Simulation summary

Mg2TeS (Cmmm) / GGA-PBEsol / bulk modulus: 40 GPa
NiCu3 (P4/mmm), (110) surface, 8.8 Å film / r²SCAN+rVV10 / density of states within about 0.2 eV of the Fermi level: 0.596 states/eV per atom
Gd3Ni3AlGa2 (Amm2) / SevenNet-0 (machine-learned potential) / transverse speed of sound in a polycrystal: 1.626 km/s / elastic Debye temperature: 207.4 K
(110)-oriented W2MoGe2Si4 surface (I4mm), 4.6 Å film / GGA-PBEsol / density of states within about 0.2 eV of the Fermi level: 0.761 states/eV per atom
Cs4ZnAs2 (R-3m), neutral cesium monovacancy (VCs) (4-fold site), 28-atom cell / rMS-RPBEl (remark: doubtful: the moment doesn't fit the electron count, so bands are partly filled on this k-mesh) / computed widest gap near the Fermi level: 1.282 eV / computed gap between filled and empty levels: 0.000 eV
HgMnF6 (R-3), neutral manganese monovacancy (VMn), 32-atom cell / GGA-PBEsol / net spin moment of the cell: 5 μB / largest spin moment on one atom: 2.127 μB
CsKPdH2 (I4mm) / DFT-LDA (remark: doubtful) / hole mass (harmonic mean over directions): 1.961 m_e
ordered Mg2.5Cd0.5Y4Ag (I4/mmm) / PET-MAD-S 1.6 (machine-learned potential) / formation energy: -0.21 eV per atom
Ba5Sr4Mg (P4/mmm), (110) surface, 12.3 Å film / HISS (remark: doubtful: it includes the strain energy of another functional's geometry) / surface energy: 0.33 J/m²
(101)-oriented BaBiS2F surface (P4/nmm), 11.8 Å film / HSE / computed band gap: 0.84 eV
In2Ga3P4As (Cm), neutral In vacancy (next to 4 P), 30-atom cell, from the pure elements / WC (remark: doubtful: it includes the strain energy of another functional's geometry) / formation energy: 3.81 eV
TeAsCl, sulfur substitutional on chlorine (SCl) in a sheet, 1 in 12 / GGA-PBEsol / lattice constant a: 3.847 Å / height between the outermost atoms: 3.221 Å / mean distance from the doped site to its 3 nearest neighbours: 2.466 Å / change in area per atom: -0.752 %
CuGe2P3 (Imm2) / r²SCAN / density of states within about 0.2 eV of the Fermi level: 0.046 states/eV per atom
FeAs (iron monoarsenide), thin (001)-oriented layer, about 9 Å thick, with Bi for the outermost As / HSE (remark: doubtful) / work function: 4.29 eV
SnAs (tin monoarsenide), nanosheet / r²SCAN / ionization potential: 5.58 eV
FrRbO4 (C2/m) / MS0 (remark: doubtful: it includes the strain energy of another functional's geometry) / formation energy: -0.81 eV per atom
Ga5Al3P3As5 (P3m1), In substituting for Ga (site 1 of 5), 1 in 15 / r²SCAN / substitution energy: 0.18 eV
In3Au3PdSn2 (P3m1), cadmium substitutional on tin (CdSn) (10-fold site), 1 in 8 / r²SCAN / lattice constant a: 4.574 Å / lattice constant c: 11.55 Å / mean distance from the doped site to its 10 nearest neighbours: 3.115 Å / change in volume per atom: -0.607 %
(110)-oriented YRhGe surface (Pnma), 7.2 Å film / r²SCAN / density of states within about 0.2 eV of the Fermi level: 0.562 states/eV per atom
Ir3Rh (Pm-3m) / HSE03 (remark: doubtful) / mean Fermi velocity: 6.584 10⁵ m/s
(11-20)-oriented RuRh3Co2 surface (P3m1), 5.3 Å film / HSE / density of states within about 0.2 eV of the Fermi level: 0.447 states/eV per atom / spin polarisation near the Fermi level: -19.98 % / largest spin moment on one atom: 2.257 μB
CuSn2S4 (Fd-3m), neutral sulfur monovacancy (VS), 28-atom cell / r²SCAN (remark: doubtful: the result may have an error that comes from the set-up or the analysis) / mean outward shift of the defect site's first shell of neighbours: 0.496 Å
NbRhPt3, thin (001)-oriented layer, about 8 Å thick ({110} on the underlying tetragonal axes) / HSEsol / work function: 5.03 eV
ordered Zn2Si0.5Ge0.5O4 (I-4) / GGA-PBEsol / formation energy: -1.86 eV per atom
In4Ga3Sb7 (Imm2), neutral gallium monovacancy (VGa) (site 2 of 3), 28-atom cell / r²SCAN / mean outward shift of the defect site's first shell of neighbours: -0.244 Å / largest shift of a host atom: 0.288 Å
ordered AgTlS1.5Te0.5 (P1) / r²SCAN / lattice constant a: 6.016 Å / lattice constant b: 6.138 Å / lattice constant c: 7.364 Å / density: 6.338 g/cm³ / mean distance to the nearest neighbour: 2.580 Å / mean distance from Te to its 4 nearest neighbours: 2.814 Å
Co5Ni4 (I4/mmm), gold substitutional on cobalt (AuCo) (next to 8 Co and 4 Ni), 1 in 15 / r²SCAN / density of states within about 0.4 eV of the Fermi level: 0.907 states/eV per atom / spin polarisation near the Fermi level: -70.49 % / largest spin moment on one atom: 1.987 μB
(001)-oriented Ca4YSe5 surface (I4/mmm), 14.6 Å film / r²SCAN / mean distance to the nearest neighbour: 2.920 Å / distance between the film's outermost nuclei: 11.89 Å / shortest distance between two atoms: 2.892 Å
ordered LaCuGe0.5Sn0.5 (P-6m2), gallium substitutional on germanium (GaGe), 1 in 4 / r²SCAN / lattice constant a: 4.432 Å / lattice constant c: 8.373 Å / mean distance from the doped site to its 3 nearest neighbours: 2.548 Å / change in volume per atom: 0.426 %
ScZr4Zn5 (P4/mmm), neutral Zn vacancy (site 3 of 3), 40-atom cell, from the pure elements / r²SCAN+SOC (remark: doubtful: it includes the strain energy of another functional's geometry) / formation energy: 1.91 eV
Mn2CoO6 (C2/m), nanosheet, 1 layer / r²SCAN (remark: not the ground state; doubtful: it includes the strain energy of another functional's geometry) / formation energy: -1.61 eV per atom
AgRa2ReS6 (Fm-3m) / PET-MAD-S 1.6 (machine-learned potential) / volume: 24.8 Å³ per atom